β-phase Ga2O3 (C2/m) doped on O sites to H/(H + O) = 1.67 at.% (9.5×10²⁰ H atoms/cm³), ordered neutral dopants, 3 Ga neighbors (1 tetrahedral), undoped-host lattice (r2SCAN), site sym. m, w/o SOC
functional: DFT-r2SCAN
remark: not checked against measurements; another form is close in energy, and other methods may prefer it
number of free electrons per dopant: 1

SnO2:As (P42/mnm, 6.25% of the Sn sublattice, [As] = 1.7×10²¹ cm⁻³), without spin-orbit coupling, periodic arrangement of neutral dopant atoms, undoped bulk r2SCAN cell dimensions
functional: DFT-r2SCAN
remark: not checked against measurements
number of free electrons per dopant: 1